Calculated properties

PBEsol ΔSCF on r2SCAN+rVV10 geometries gives a surface W atom (bonded to 10 W, and to N and Ta of the adsorbate; 0.1 Å above the adsorbate-free surface's top heavy atom) beside reacted Ta(NMe2)5 (split into C8H24N4Ta (on W) and C2H6N (on W)) on uncovered (110) face of tungsten (coverage 0.88 per nm²) (remark: its lab check passed, but had no case like this; other products may be lower) an EB(W 4f7/2) (EF = 0, calibrated to one experimental line) of 31.18 eV and a W 4f7/2 CLS relative to the substrate component of -0.21 eV.
r2SCAN ΔSCF on r2SCAN+rVV10 geometries predicts that an N atom (bonded to 2 C, and to Ru of the surface) of intact adsorbed pyridine on O(2×2)/Ru(0001) surface with hcp-site O at 1/4 ML coverage (coverage 0.99 per nm²) (remark: not checked against measurements) has a core-level N 1s binding-energy shift (relative to N bonded to 2 C in gaseous pyridine, after adding the adsorbate-free surface's work function) of -0.14 eV, an initial-state part of the N 1s shift (relative to N bonded to 2 C in gaseous pyridine, after adding the adsorbate-free surface's work function) of 2.82 eV and a final-state (screening) part of the N 1s shift (relative to N bonded to 2 C in gaseous pyridine, after adding the adsorbate-free surface's work function) of -2.96 eV.